PBE run on L21 AuCuZn₂, -2% uniaxial strain parallel to [111] (remark: doubtful) finished: strain energy = 2.597 meV/atom, uniaxial normal stress (compression negative) = -3.147 GPa
MACE-MPA-0 (machine-learned potential) run on CuGaSeTe (P4/mmm, No. 123) finished: lowest Γ-point phonon frequency excluding acoustic modes (imaginary reported as negative) = -89.29 cm^-1
r2SCAN run on thiogallate-type cadmium thioaluminate, +1.2% (110) biaxial strain finished: strain energy = 1.608 meV/atom, average of the two in-plane principal stresses (tension taken as positive) = 1.042 GPa
r2SCAN+D3(BJ) run on ordered W₀.₅Mo₀.₅Se₁.₅Te₀.₅ (P3m1, No. 156), -3.6% (0001) biaxial strain finished: atomic volume = 20 A^3/atom
PET-OMAD-S (machine-learned potential) run on Hf₃SnO₈ (Pmm2, No. 25), +1% uniaxial strain parallel to [100] finished: strain energy = 0.664 meV/atom, uniaxial normal stress (compression negative) = 1.903 GPa
optB88-vdW run on AlB₂As₃ (P-6m2, No. 187) finished: calculated energy gap = 0.0 eV
PBE run on Ti₃MnNi₂Ge₃ (Amm2, No. 38) finished: maximum spin magnetic moment on a single atom = 1.840 μ_B
PBE run on FeS (F-43m) finished: formation energy per atom = -0.3 eV atom⁻¹; vs measured: FeS (troilite, P-62c): formation enthalpy -100 kJ/mol (298.15 K)
PET-OMAD-S+D3(BJ) (machine-learned potential) run on ZrSiTe (zirconium silicon telluride) (P4/nmm, No. 129), -3% uniaxial strain parallel to [110] finished: strain energy = 9.615 meV/atom, uniaxial normal stress (compression negative) = -4.584 GPa
r2SCAN run on Ga₅BAs₆ (P3m1, No. 156) finished: B_0 = 78 GPa
PBEsol run on ordered ZnSe₀.₅S₀.₅ (P-4m2, No. 115), +2% (001) biaxial strain finished: relative change in the (001) interplanar spacing = -2.449 %
r2SCANh run on stannite CuZn₂GaS₄, uniaxial ε_[001] = +1.5%, ε_⊥ = 0 finished: calculated energy gap = 2.5 eV
rSCAN run on cubic aluminum phosphide finished: atomic volume = 20 A^3/atom
SevenNet-0 (machine-learned potential) run on InGaS2 (I222) (remark: without LO-TO splitting) finished: top zone-centre optical mode = 333 cm^-1
r2SCAN run on SnP (tin monophosphide) (P6₃/mmc, No. 194), NiAs-type before relaxation (remark: doubtful: it includes the strain energy of another functional's geometry) finished: formation energy per atom = 0.1 eV atom⁻¹
HSE06 run on ordered Al₁.₇₅In₀.₂₅NP (Cm, No. 8) finished: calculated energy gap = 1.1 eV
rev-vdW-DF2 run on TiSiSe₂ (Pmm2, No. 25) finished: formation energy per atom = -0.5 eV atom⁻¹
PBEsol run on SrTi2B2O7 (R32) finished: magnetization M = 0.2 μB per atom
SevenNet-l3i5 (machine-learned potential) run on SrB₁₂Si (P4/mmm, No. 123) finished: lowest Γ-point phonon frequency excluding acoustic modes (imaginary reported as negative) = -258.9 cm^-1
PET-OMat-S (machine-learned potential) run on InTiAs₂ (P3m1, No. 156) finished: second-order elastic constant C44 = 7.50 GPa, polycrystalline Poisson's ratio ν (Hill average) = 0.429, longitudinal acoustic velocity (polycrystalline average) = 3.635 km/s, transverse elastic wave velocity in the polycrystal = 1.284 km/s, Debye temperature derived from elastic moduli = 144.7 K
MACE-MPA-0 (machine-learned potential) run on La₂CoGeO₆ (P4/mmm, No. 123) finished: B_0 = 173 GPa
PBEsol run on ordered Sn₀.₀₆₂₅Si₀.₄₃₇₅Ge₀.₅ (Pm, No. 6), -2% (100) biaxial strain finished: atomic volume = 21 A^3/atom
HSE06@PBE run on InGaAl₄N₆ (P3m1, No. 156), +0.75% (0001) biaxial strain finished: calculated energy gap = 2.7 eV
PBEsol run on Ni₂In (P6₃/mmc, No. 194), in the Cu₂In lattice (remark: doubtful) finished: average DOS within approximately ±0.2 eV of the Fermi level = 0.811 states/eV per atom